Computed values

| crystal | symmetry | system | method | remark | result |
|---|---|---|---|---|---|
| BaSbO2Cl | Cmcm | holes | HSE06 + spin-orbit coupling | - | (S²σ/τ)_max at T = 300 K 9.8 ×10¹⁰ W/(m K² s); (S²σ/τ)_max at T = 600 K 18 ×10¹⁰ W/(m K² s); (S²σ/τ)_max at T = 900 K 24 ×10¹⁰ W/(m K² s) |
| PtS | P42/m | electrons | r²SCAN + spin-orbit coupling | The undoped crystal's own electrons and holes change the coefficient by 10 μV/K or more up to 10¹⁹ per cm³ at 600 K and up to 10²⁰ at 900 K, and the second set's often at heavier doping and lower temperature too. Those values hang on the gap, and on giving electrons and holes the same relaxation time. r2SCAN usually makes a gap too narrow. HSE06 gives these bands a gap of 1.19 eV | Seebeck coefficient at 600 K and a carrier concentration of 1e+18 cm⁻³ -149 μV/K; Seebeck coefficient at 600 K and a carrier concentration of 1e+19 cm⁻³ -305 μV/K; Seebeck coefficient at 600 K and a carrier concentration of 1e+20 cm⁻³ -171 μV/K; Seebeck coefficient at 600 K and a carrier concentration of 1e+21 cm⁻³ -79 μV/K |